First-principles data

Task: estimate the ωB97M-V//r2SCAN+rVV10 result for the reaction O-Mn(iPr-amd)* + H2S → O-Mn(SH)* + HiPr-amd (co-reactant's ligand exchange; following O-H* + Mn(iPr-amd)2 → O-Mn(iPr-amd)* + HiPr-amd; the grafted Mn is bonded to one O and one OH of the surface; iPr-amd = N,N'-diisopropylacetamidinato) on α-cristobalite SiO2(101) with 4.9 single Si-OH groups per nm² (1.63 nm² cell) (remark: r2SCAN+rVV10 missed its lab check on barriers; a barrierless path may exist; a lower path may exist).
Answer: activation energy with respect to the adsorbed reactant 0.27 eV, transition state energy with respect to the isolated reactants -0.14 eV, Eb,rev referenced to the adsorbed products 1.33 eV and overall energy barrier including desorption (largest rise from any state to a later one) 1.88 eV